{"compound": "O₆PbTi₂", "space_group": "No. 12", "method": "r2SCAN", "modulus of rigidity [GPa]": 65, "Young's modulus E [GPa]": 173}